formula & symmetry & system & theory & remark & result \\
\hline
MgLaAg2Zn2 & P-3m1 & - & PBEsol & - & enthalpy of formation -0.3 eV atom⁻¹ \\
Ti2CuIn & P4/mmm & on the lattice of Ti2PdIn & PBEsol & doubtful & net magnetization 0.1 μB/atom \\
monoclinic RbSbO2 & C2/c, no. 15 & - & DD-r2SCANH & - & calculated bandgap 4.4 eV \\
monoclinic Mg4InGaBi2N8 & Pm, no. 6 & - & r2SCAN & - & directionally averaged hole effective mass (harmonic mean) 0.375 m₀ \\
Sc3Rb2CuO6 & C2/m & - & HSE06 & - & cell volume per atom 14 Å³/atom \\
rhombohedral Ti2AuC & R3m, no. 160 & - & r2SCAN+SOC & - & enthalpy of formation -0.8 eV atom⁻¹ \\
rhombohedral Al2PSb & R3m, no. 160 & biaxially strained by -1.5% in the (10-10) plane & PET-OMAD-S+D3(BJ) (machine-learned potential) & - & E_strain 3.954 meV per atom; half-trace of the in-plane stress tensor (compression negative) -1.806 GPa \\
tetragonal SrGa3Si & I4mm, no. 107 & - & PBEsol+D3(BJ) & doubtful & N(E) within ~0.2 eV of EF 0.228 states/eV per atom \\